| crystal | symmetry | system | theory | cohesive energy [eV per atom] | lab value |
|---|---|---|---|---|---|
| Heusler Ru2TiSn | Fm-3m | on the r2SCAN structure | RPA | 5.93 | - |
| cubic TiFe | Pm-3m, cubic | - | r²SCAN | 4.89 | - |
| CdFe2O4 spinel ferrite | - | - | r²SCAN | 4.63 | - |
| hexagonal Fe2BP3O12 | P63/m, hexagonal | - | r²SCAN | 5.53 | - |
| LiNO3 | R-3c | on the r2SCAN structure | RPA | 3.67 | - |
| α-alane (aluminium hydride) | - | on the r2SCAN structure | AFQMC | 2.74 | cohesive energy 2.67 eV per atom |
| half-Heusler LiCdP | F-43m | - | r²SCAN+rVV10 | 2.72 | - |
| chalcopyrite copper gallium selenide | - | - | r²SCAN+rVV10 | 3.70 | cohesive energy 3.456 eV per atom (mass spectrometry) |
| cubic Laves phase ScCo2 | - | - | r²SCAN | 4.77 | - |
| L12 LuPt3 | Pm-3m | - | r²SCAN | 6.46 | - |
| PtHg2 | P4/mmm | - | r²SCAN | 2.30 | - |
| tetragonal thorium oxyselenide (ThOSe) | P4/nmm, tetragonal | - | r²SCAN | 6.99 | - |
| NaCl-type barium selenide | - | - | r²SCAN | 4.67 | cohesive energy 186 kcal/mol, or 4.03 eV per atom (six-coordinate structure) |
| orthorhombic Mn3B4 | Immm, orthorhombic | on the r2SCAN structure | RPA | 4.60 | - |
| livingstonite (HgSb4S8) | - | - | r²SCAN | 2.91 | - |
| corundum-type Co4Nb2O9 | - | - | r²SCAN | 5.78 | - |
| hexagonal close-packed zirconium | - | - | r²SCAN | 5.67 | cohesive energy 6.31 eV per atom (sublimation energy) |
| tetragonal diplatinum silicide (Pt2Si) | I4/mmm, tetragonal | - | r²SCAN | 6.09 | - |
| B20 FeGe | P213 | - | r²SCAN | 4.15 | - |
| CaC2-type strontium dicarbide | - | on the r2SCAN structure | AFQMC | 5.74 | - |
| rock-salt ScN | Fm-3m | - | r²SCAN | 6.58 | cohesive energy 6.7 eV per atom (rock-salt) |
| LuRh2 Laves phase | - | on the r2SCAN structure | RPA | 5.82 | - |
| orthorhombic TlTaS3 | Pnma, orthorhombic | - | r²SCAN+rVV10 | 4.94 | - |
| monoclinic Tl2Hg3Se4 | C2/c, monoclinic | - | r²SCAN | 2.09 | - |
| Heusler Ru2MnGa | Fm-3m | - | r²SCAN+rVV10 | 5.32 | - |
| kagome Fe3Sn2 | R-3m, rhombohedral | - | r²SCAN | 4.03 | - |
| CrB-type ScSi | Cmcm | - | r²SCAN | 5.22 | - |
| Heusler Ru2MnGe | - | - | r²SCAN | 5.27 | - |
| PbCl2-type thorium(IV) sulfide | - | - | r²SCAN | 6.23 | cohesive energy 6.15 eV per atom (heats of formation) |
| cubic diantimony trioxide | - | on the r2SCAN+rVV10 structure | diffusion Monte Carlo | 4.12 | Sb2O3 (phase not stated): cohesive energy 4.14 eV per atom (heats of formation) |
| orthorhombic lutetium monosilicide (LuSi) | Cmcm, orthorhombic | - | r²SCAN | 5.35 | - |
| fangite (Tl3AsS4) | - | - | r²SCAN+rVV10 | 3.18 | - |